First-principles data

* an isolated pair of neutral Cr and Ag atoms, lowest electronic state found, spin-unrestricted: scalar-relativistic r²SCAN excess of α over β electrons at an interatomic distance of 2.2 Å 5, excess of α over β electrons at an interatomic distance of 2.4 Å 5
* isolated neutral He–Sc atom pair, unrestricted formalism, lowest electronic state obtained: scalar-relativistic r²SCAN excess of α over β electrons at an interatomic distance of 0.25 Å 3, excess of α over β electrons at an interatomic distance of 0.3 Å 3, excess of α over β electrons at an interatomic distance of 0.35 Å 3, excess of α over β electrons at an interatomic distance of 0.4 Å 3, excess of α over β electrons at an interatomic distance of 0.45 Å 3, excess of α over β electrons at an interatomic distance of 0.5 Å 3
* isolated neutral V–Hg atom pair, unrestricted formalism, lowest electronic state obtained: scalar-relativistic Hartree-Fock (remark: unlike r2SCAN's) excess of α over β electrons at an interatomic distance of 0.9 Å 5, excess of α over β electrons at an interatomic distance of 1 Å 5, excess of α over β electrons at an interatomic distance of 1.1 Å 5
* an isolated pair of neutral Te and Ta atoms, lowest electronic state found, spin-unrestricted: scalar-relativistic Hartree-Fock (remark: unlike r2SCAN's) excess of α over β electrons at an interatomic distance of 0.4 Å 3, excess of α over β electrons at an interatomic distance of 0.5 Å 1, excess of α over β electrons at an interatomic distance of 1.3 Å 5, excess of α over β electrons at an interatomic distance of 1.8 Å 3, excess of α over β electrons at an interatomic distance of 2 Å 3, excess of α over β electrons at an interatomic distance of 2.2 Å 3